Simulation summary

Within transition-state theory on ωB97M-V//r2SCAN+rVV10 with a CCSD(T) cluster correction, the reaction O-H* + O-GaMe2* → (O)2GaMe* + CH4 (later ligand exchange; following O-H* + GaMe3 → O-GaMe2* + CH4; the grafted Ga is bonded to one O and one OH of the surface) on amorphous SiO2 with 4.1 OH per nm² (1.45 nm² cell) (remark: r2SCAN+rVV10 missed its lab check on barriers; one patch of a glass that a learned potential made) is found to have a lg(k/s⁻¹) at 100 °C of -5.0, a lg(k/s⁻¹) at 200 °C of -1.2, a lg(k/s⁻¹) at 300 °C of 1.3 and a lg(k/s⁻¹) at 400 °C of 3.0.

Within transition-state theory on HSE06-D3(BJ)//r2SCAN+rVV10 with a CCSD(T) cluster correction, the reaction CH3* + H* → CH4(g) (recombinative desorption) at two bonded surface atoms (Si-CH3 and Ge-H) on hydrogen-passivated silicon (110) surface outside the reaction site (1.25 nm² surface cell) (remark: r2SCAN+rVV10 missed its lab check on barriers; a higher saddle may lie on the way) is found to have a lg(k/s⁻¹) at 400 °C of -7.9, a lg(k/s⁻¹) at 600 °C of -3.0, a lg(k/s⁻¹) at 800 °C of 0.0 and a lg(k/s⁻¹) at 1000 °C of 2.1.

The etch step (*Si)SiBr3 → *SiBr + SiBr2(g) (SiBr2 leaving) on Si(111) with one H on each top Si atom (1.15 nm² surface cell) was studied in transition-state theory on RPBE//r2SCAN+rVV10 (remark: r2SCAN+rVV10 missed its lab check on barriers), where its log10[k(25 °C)/s⁻¹] for crossing the barrier equals -11.9, its log10[k(250 °C)/s⁻¹] for crossing the barrier equals -1.2 and its log10[k(600 °C)/s⁻¹] for crossing the barrier equals 4.5.

The etch step (*N)2SiF2 + HF(g) → (*N)SiF3 + *NH (HF breaking the Si-N back bond; once the site has reacted with 1 HF; the site also has a dative bond to *NH2) on β-Si3N4(0001) with a mixed termination of 6.0 NH and 6.0 F per nm² (1.50 nm² surface cell) was studied in transition-state theory on HSE06-D3(BJ)//r2SCAN+rVV10 with a CCSD(T) cluster correction (remark: r2SCAN+rVV10 missed its lab check on barriers; a lower adsorbed state, with the proton already passed, may exist), where its log10 of the rate constant in s⁻¹ for reaction from the adsorbed state at 25 °C equals -5.8 and its log10 of the rate constant in s⁻¹ for reaction from the adsorbed state at 250 °C equals 1.8.